Computed values

interstitial H in amorphous In-Ga oxide (In:Ga = 3:1), 180-atom sample no. 1, Fermi level at the conduction band minimum, against ½H2 by DFT-r2SCAN (remark: a learned potential made the glass; not checked against measurements) => ΔE$_{f}$ of the most stable configuration among the sites, q = +1 -1.55 eV, formation energy at the most stable site in charge state -1 (hydride only at charge -1) 1.04 eV
oxygen vacancy (V_O) in amorphous indium gallium zinc oxide with In:Ga:Zn = 4:1:1, 174-atom sample no. 1, Fermi level at the conduction band minimum, against ½O2 by DFT-r2SCAN (remark: a learned potential made the glass; not checked against measurements; corrected for the glass's own relaxation) => ΔE$_{f}$ of the most stable configuration among the sites, q = +2 1.14 eV
H interstitial in amorphous In-Ga-Zn-O (In:Ga:Zn = 5:1:3), 168-atom sample no. 1, Fermi level at the conduction band minimum, against ½H2 by DD-PBE0 (remark: a learned potential made the glass; not checked against measurements) => ΔE$_{f}$ of the most stable configuration among the sites, q = +1 -1.03 eV, formation energy at the most stable site in charge state -1 (hydride only at charge -1) 0.24 eV, defect formation energy at the lowest-energy site (q = -1, OH beside two trapped electrons) 0.23 eV
a-In-Zn-O (In:Zn = 2:1) containing an H_i defect, 168-atom sample no. 6, Fermi level at the conduction band minimum, against ½H2 by DFT-HSE06 (remark: a learned potential made the glass; not checked against measurements) => ΔE$_{f}$ of the most stable configuration among the sites, q = +1 -1.26 eV, formation energy at the most stable site in charge state -1 (hydride only at charge -1) 1.17 eV
interstitial H in a-InGaZnO$_{4}$ at a reduced density of 5.53 g/cm³, 168-atom sample no. 8, Fermi level at the conduction band minimum, against ½H2 by DFT-HSE06 (remark: a learned potential made the glass; not checked against measurements; includes a lasting rearrangement of the glass) => defect formation energy at the lowest-energy site (q = -1, OH beside two trapped electrons) -0.35 eV
amorphous Ga$_{2}$O$_{3}$ containing an H_i defect, 180-atom sample no. 3, Fermi level at the conduction band minimum, against ½H2 by DFT-HSE06 (remark: a learned potential made the glass; not checked against measurements; includes a lasting rearrangement of the glass) => defect formation energy at the lowest-energy site (q = -1, OH beside two trapped electrons) 0.08 eV
oxygen vacancy (V_O) in amorphous indium gallium zinc oxide with In:Ga:Zn = 1:2:1, 171-atom sample no. 8, Fermi level at the conduction band minimum, against ½O2 by HSE06 (relaxed in HSE06) (remark: a learned potential made the glass; not checked against measurements; corrected for the glass's own relaxation) => ΔE$_{f}$ of the most stable configuration among the sites, q = +2 2.84 eV
H interstitial in amorphous In-Ga-Zn-O (In:Ga:Zn = 5:1:6), 162-atom sample no. 5, Fermi level at the conduction band minimum, against ½H2 by HSE06 (relaxed in HSE06) (remark: a learned potential made the glass; not checked against measurements) => ΔE$_{f}$ of the most stable configuration among the sites, q = +1 -1.07 eV, formation energy at the most stable site in charge state -1 (hydride only at charge -1) 0.54 eV, defect formation energy at the lowest-energy site (q = -1, OH beside two trapped electrons) -0.01 eV
oxygen vacancy (V_O) in amorphous indium gallium zinc oxide with In:Ga:Zn = 4:2:3, mean over samples, Fermi level at the conduction band minimum, against ½O2 by HISS (remark: a learned potential made the glass; not checked against measurements) => ΔE$_{f}$ of the most stable configuration among the sites, q = +2 2.77 eV, ΔE$_{f}$ of the most stable configuration among the sites, q = 0 2.78 eV
interstitial H in amorphous In-Zn oxide (In:Zn = 1:2), 156-atom sample no. 3, Fermi level at the conduction band minimum, against ½H2 by HSE06 (relaxed in HSE06) (remark: a learned potential made the glass; not checked against measurements) => ΔE$_{f}$ of the most stable configuration among the sites, q = +1 -1.37 eV, formation energy at the most stable site in charge state -1 (hydride only at charge -1) 0.71 eV
oxygen vacancy (V_O) in amorphous indium gallium zinc oxide with In:Ga:Zn = 1:4:1, 174-atom sample no. 1, Fermi level at the conduction band minimum, against ½O2 by DFT-HSE06 (remark: a learned potential made the glass; not checked against measurements; corrected for the glass's own relaxation) => ΔE$_{f}$ of the most stable configuration among the sites, q = 0 2.77 eV
oxygen vacancy (V_O) in amorphous indium gallium zinc oxide with In:Ga:Zn = 10:1:1, 177-atom sample no. 1, Fermi level at the conduction band minimum, against ½O2 by HSE06 (relaxed in HSE06) (remark: a learned potential made the glass; not checked against measurements) => ΔE$_{f}$ of the most stable configuration among the sites, q = +2 1.54 eV, ΔE$_{f}$ of the most stable configuration among the sites, q = 0 2.46 eV